{"compound": "germanium", "space_group": "P-3m1, trigonal", "system": "Mo substitutional, substituted fraction x = 1/36", "method": "TASK", "net spin magnetic moment per cell [μ_B]": 2, "max. atomic spin moment m_s [μ_B]": 1.940}
{"compound": "Sc2InAlN4", "space_group": "P4mm", "system": "Ca substituting for Sc (site 2 of 2), 1 in 8", "method": "HSE06", "remark": "doubtful", "net spin magnetic moment per cell [μ_B]": 0.500, "max. atomic spin moment m_s [μ_B]": 0.146}
{"compound": "dimagnesium silicate", "space_group": "P-3m1, trigonal", "system": "Co substituting for Si, substituted fraction x = 1/6", "method": "r2SCAN+rVV10", "net spin magnetic moment per cell [μ_B]": 5, "max. atomic spin moment m_s [μ_B]": 2.944}
{"compound": "SiSSe", "space_group": "C2/m, monoclinic", "system": "Bi substituting for Si, substituted fraction x = 1/12", "method": "rVV10", "remark": "doubtful: the moment doesn't fit the electron count, so bands are partly filled on this k-mesh", "net spin magnetic moment per cell [μ_B]": 0.785, "max. atomic spin moment m_s [μ_B]": 0.145}
{"compound": "pyrite-type PdN2", "space_group": "Pa-3", "system": "Cr substituting for Pd, 1 in 16", "method": "MS-B86bl", "remark": "doubtful: the moment doesn't fit the electron count, so bands are partly filled on this k-mesh", "net spin magnetic moment per cell [μ_B]": 3.385, "max. atomic spin moment m_s [μ_B]": 3.119}
{"compound": "Fe4Sr4O11", "space_group": "Cmmm, orthorhombic", "system": "Cl substituting for O (site 2 of 3), substituted fraction x = 1/22", "method": "HSE06", "remark": "not the ground state", "net spin magnetic moment per cell [μ_B]": 37, "max. atomic spin moment m_s [μ_B]": 4.090}
{"compound": "CrTiSr2O6", "space_group": "Fm-3m, cubic", "system": "neutral O vacancy, supercell size: 40 atoms", "method": "HISS", "net spin magnetic moment per cell [μ_B]": 10, "max. atomic spin moment m_s [μ_B]": 2.454}
{"compound": "Zn3Mg5O8", "space_group": "F222, orthorhombic", "system": "neutral F at an interstitial site, supercell size: 32 atoms", "method": "LAK", "net spin magnetic moment per cell [μ_B]": 1, "max. atomic spin moment m_s [μ_B]": 0.655}
{"compound": "Ba3V2O8", "space_group": "R-3m", "system": "Al substituting for V, 1 in 4", "method": "PBEsol", "net spin magnetic moment per cell [μ_B]": 2, "max. atomic spin moment m_s [μ_B]": 0.407}
{"compound": "SnTiBa2O6", "space_group": "Fm-3m, cubic", "system": "N substituting for O, substituted fraction x = 1/24", "method": "PBEsol+U", "net spin magnetic moment per cell [μ_B]": 1, "max. atomic spin moment m_s [μ_B]": 0.610}
{"compound": "2H-molybdenum(IV) selenide", "system": "Pd substituting for Mo, substituted fraction x = 1/8", "method": "r2SCAN+D3(BJ)", "remark": "doubtful", "net spin magnetic moment per cell [μ_B]": 0.375, "max. atomic spin moment m_s [μ_B]": 0.365}
{"compound": "NiPd2CoFe4", "space_group": "P4/mmm, tetragonal", "system": "neutral Fe vacancy, supercell size: 32 atoms", "method": "HSE06", "net spin magnetic moment per cell [μ_B]": 60.33, "max. atomic spin moment m_s [μ_B]": 3.448}
{"compound": "Na2SnF6", "space_group": "P-31m", "system": "O substituting for F, 1 in 36", "method": "r2SCAN", "net spin magnetic moment per cell [μ_B]": 1, "max. atomic spin moment m_s [μ_B]": 0.873}
{"compound": "2H-MoTe2", "space_group": "P63/mmc", "system": "Cu substituting for Mo, 1 in 8", "method": "LDA", "remark": "doubtful", "net spin magnetic moment per cell [μ_B]": 0.000, "max. atomic spin moment m_s [μ_B]": 0.000}
{"compound": "CsNaMg2Sb2", "space_group": "P4mm", "system": "Sn substituting for Sb (site 2 of 2), 1 in 8", "method": "PBEsol", "remark": "doubtful", "net spin magnetic moment per cell [μ_B]": 0.293, "max. atomic spin moment m_s [μ_B]": 0.068}
{"compound": "Bi2SrS4", "space_group": "Cmcm, orthorhombic", "system": "As substituting for S (next to 4 Bi), substituted fraction x = 1/16", "method": "HSE06", "net spin magnetic moment per cell [μ_B]": 1}